With ωB97M-V//ωB97X-D3(BJ), we obtain for the gas-phase dissociation GaMe2(StBu)⁺ → GaMe(StBu) + CH3⁺ (remark: not checked against measurements) a dissociation energy at 0 K of 4.80 eV.
With r2SCAN on r2SCAN+rVV10 geometries, we obtain for the reaction Al-O + HF → Al-F + H-O of one molecule with one Al-O bond in glassy Al₂SiO₅ (at one 1.72 Å bond picked for a low transition state, with the attacked Al bonded to 4 O, and the leaving O to 1 Si and 1 Al at an angle of 121° to the bond) (remark: barely checked against measurements; a learned potential made the glass; probably about 0.2 eV too low, to judge by coupled cluster on molecules; the search is unsure in glasses with a metal; next to no barrier is left with zero-point energy; the attacked bond doesn't fully break) an activation barrier (from the molecule's lowest state beside the bond) of 0.02 eV.
With PBEsol + Boltzmann transport with a constant relaxation time, we obtain for Au3 Cd5 (I4/mcm, #140) (r2SCAN structure) (remark: the same calculation in r2SCAN missed its lab check on Hall coefficients for a constant mean free path) an ordinary weak-field Hall coefficient at 295 K (negative if electron-like) (field along a) of -4.33 ×10⁻¹⁰ m³/C, an ordinary weak-field Hall coefficient at 295 K (negative if electron-like) (field along c) of -7.75 ×10⁻¹⁰ m³/C and an ordinary weak-field Hall coefficient at 295 K (negative if electron-like) (averaged over directions) of -5.47 ×10⁻¹⁰ m³/C.
With harmonic transition-state theory on r2SCAN+rVV10//rev-vdW-DF2, we obtain for SiFCH₃* → CH₃* + SiF* on W(110) (remark: the same calculation in rev-vdW-DF2 missed its lab check on barriers) a log10 of the forward rate constant in s⁻¹ (200 °C) of 9.3, a log10 of the forward rate constant in s⁻¹ (300 °C) of 9.9, a log10 of the forward rate constant in s⁻¹ (400 °C) of 10.3 and a log10 of the backward rate constant in s⁻¹ (300 °C, per site at unit coverages) of 1.5.
With r2SCAN ΔSCF on HSE06 geometries, we obtain for an O atom (bonded to 1 Ga at 1.82 Å, 1 Al at 1.82 Å and 1 In at 2.15 Å; 2.6 Å from the defect's centre; 0.2 Å into the amorphous Al2O3 from the interface) at an O vacancy with added N (charge -1; 2.6 Å into the amorphous Al2O3 from the interface) in a stack of amorphous Al₂O₃/amorphous InGaZnO₄ heterostructure (remark: atoms' shifts narrowly missed their lab check; one small model of the interface; includes a wider rearrangement of the stack; the band offset between the layers probably has the wrong sign) a core-level O 1s binding-energy shift (relative to the mean line inside the amorphous InGaZnO4 without the defect) of 0.22 eV.
With HSE06 on r2SCAN geometries, we obtain for the 96 O atoms in a-InGaZnO (In:Ga:Zn = 4:2:3) (defect-free, quenched sample 6) (remark: such values missed their lab check; a learned potential made the glass) a mean size of the quadrupole coupling C_Q of ¹⁷O (over all) of 3.66 MHz, a mean size of the quadrupole coupling C_Q of ¹⁷O (over the 46 bonded to 3 metals) of 4.92 MHz and a mean size of the quadrupole coupling C_Q of ¹⁷O (over the 49 bonded to 4 metals) of 2.51 MHz.
With LAK on r2SCAN geometries, we obtain for Si (Fd-3m) with Al on 0.781% of the Si sites (3.9×10²⁰ cm⁻³) (periodic array of neutral dopants, at the undoped r2SCAN lattice, no spin-orbit coupling) (remark: not checked against measurements) a shift on doping of the lowest level into which the valence band edge splits of -0.460 eV, a spectral weight of the lowest level into which the valence band edge splits of 8 %, a shift on doping of the second-lowest level into which the valence band edge splits of 0.089 eV and a spectral weight of the second-lowest level into which the valence band edge splits of 91 %.
Calculations on an O atom (bonded to 4 Zn at 1.91 to 2.04 Å) in a-InZnO (In:Zn = 1:3) (defect-free, quenched sample 1) with LAK on r2SCAN geometries (remark: such values missed their lab check; a learned potential made the glass; the sign means little, as η is near 1) yield a quadrupole coupling C_Q of ¹⁷O of -1.97 MHz.
Calculations on the Ta(CH₃OH)(NH) adsorbate on an ε-TaN(101̄1) slab with N termination with rev-vdW-DF2 yield a net Bader charge on the adsorbate of -0.12 e, a work function change on adsorption (one adsorbate per 1.12 nm²) of -0.97 eV and a highest harmonic wavenumber of the adsorbate of 3333 cm-1.
With rev-vdW-DF2//r2SCAN+rVV10, we obtain for the reaction Mg(PMe3)* + 2 F* → Mg vacancy + MgF2(PMe3)(g) at a top Mg atom (originally bonded to 5 F) on MgF₂(110) (1.58 nm² cell) (remark: not checked against measurements) a desorption energy of the etch product of 5.67 eV.
Calculations on Cu at the coincidence interface of Ru(0001) with bcc Ta(110) (one solute atom per 0.76 nm², matched at 6:5 surface cells, rotated by 19.5°, Ta strained by 0.2% and -1.8%) with r2SCAN (remark: not checked against measurements; an idealized interface, with no sites tried inside the Ta; the conductor would break within itself first) yield a free-surface segregation energy from a substitutional site in bulk Ru (negative if bound) (solute on the Ru fracture surface) of -0.93 eV.
Calculations on an O atom (bonded to 1 Ga and 2 Zn; 2.73 Å from the defect) at an O vacancy holding two H (charge 0; as two H on metals; the missing O was bonded to 1 Ga and 2 Zn; nearest metals Zn at 1.7 Å, Ga at 2.2 Å, Zn at 2.6 Å, Zn at 3.3 Å and Ga at 3.7 Å) in low-density a-InGaZnO₄ model with ρ = 5.53 g·cm⁻³ with r2SCAN (remark: such values missed their lab check; a learned potential made the glass; includes a lasting rearrangement of the glass) yield a quadrupole coupling C_Q of ¹⁷O of 4.60 MHz and a field-gradient asymmetry η of 0.29.
Calculations on interstitial H in amorphous In-Zn oxide (In:Zn = 2:1) (charge 0, with H bonded to Zn at 1.75 Å, In at 2.12 Å, and 2.40 Å from the nearest O) with r2SCAN (remark: a learned potential made the glass) yield a Bader charge of H of -0.19 e.
With B2GP-PLYP-D3(BJ)//ωB97X-D3(BJ), we obtain for the gas-phase dissociative ionization e⁻ + SiF3(NH2) → SiF2(NH2)⁺ + F + 2 e⁻ (remark: not checked against measurements) a thermochemical threshold energy at 0 K of 14.49 eV.
Calculations on the reaction CH3O3S* + H2O → MeSO3H + OH* at a full inhibitor layer of methanesulfonic acid (bound by MeSO3H + NH2* → CH3SO3* + NH3; 3.4 per nm²) on a-Si₃N₄ with 4.3 NH₂/nm² and 4.3 NH/nm² (1.16 nm² cell) with r2SCAN+rVV10 (remark: this method missed its lab check on layers' densities and losses; its edge-sharing tetrahedra may be unusually reactive; one patch of a glass that a learned potential made; the slab has a lower form) yield an activation barrier (from the adsorbed state) of 1.68 eV, a transition-state energy (relative to the separated reactants) of 1.06 eV, a reaction energy (from the separated reactants to the adsorbed products) of -0.54 eV, a reaction energy (from the separated reactants to the separated products) of 0.71 eV, a reaction energy (from the separated reactants to the separated products, with the surface annealed) of 0.56 eV and a desorption energy of the gaseous product of 1.25 eV.
With detailed balance with unit sticking on optB88-vdW//rev-vdW-DF2, we obtain for CuCl* on Al-terminated θ-CuAl₂(001) (remark: the same calculation in rev-vdW-DF2 missed its lab check on binding energies; some starts fell apart, so it may be short-lived) a log10 of the desorption rate constant in s⁻¹ (200 °C) of -18.9, a log10 of the desorption rate constant in s⁻¹ (300 °C) of -12.8 and a log10 of the desorption rate constant in s⁻¹ (400 °C) of -8.6.